We ran r²SCAN-L on a neutral native Se interstitial (Se_{i}) in monoclinic Pt2Se3 (C2/m) (30-atom cell, Se-rich) (remark: doubtful: it includes the strain energy of another functional's geometry) and found that its formation energy is 2.75 eV.
When the (11-20) surface of wurtzite CdO (P63mc) (14.5 Å film) is calculated with BLYP, the theoretical band gap E_g is 0.39 eV. In the lab, CdO (Fm-3m) shows an optical gap of 2.29 eV (polycrystal, direct, Burstein-shifted, electron concentration 0.9 to 1.6e20 cm-3, photocurrent quantum yield spectra).
When trigonal Y3IrAg2 (P-3m1) is calculated with vdW-DF3-opt2 (remark: doubtful: it includes the strain energy of another functional's geometry), the formation enthalpy is -0.55 eV atom⁻¹.
We ran TM on monoclinic NbWPd2Si2 (P2_1/m) and found that its theoretical band gap E_g is 0.00 eV.
When monoclinic BaSr2Te2S (C2/c) is calculated with r²SCAN+D3(BJ)+SOC, the theoretical band gap E_g is 1.89 eV.
When the (110) surface of Fe2PtPdNi2 (P4/mmm) (5.6 Å film) is calculated with HSE, the theoretical band gap E_g is 0.00 eV.
When substitutional Cd on the Ga site (Cd_{Ga}) (next to 3 As and 1 Te) in orthorhombic Ga5As3Te3 (Pmm2) (1 in 15) is calculated with HSE (remark: doubtful: it includes the strain energy of another functional's geometry), the substitution energy is 0.59 eV.
When Mn6BGe2 (P-62m) is calculated with GGA-PBEsol, the magnetic moment is 0.79 μ_B/atom.